MgTi₅ (space group P-6m2, #187), at 15 GPa / PET-OMAD-S (machine-learned potential) (remark: without LO-TO splitting) / highest zone-center phonon 352 cm-1
TiPtS₂Te₂ (space group P3m1, #156) / r2SCAN+rVV10 / bulk modulus 35 GPa
Ru3PdAl4 (space group Im-3m) / DFT (PBEsol) / formation energy -0.75 eV/atom
ZrTiNi (space group P4/nmm, #129) / HSE03 / lowest optical phonon at the zone centre (negative if imaginary) 64.31 cm⁻¹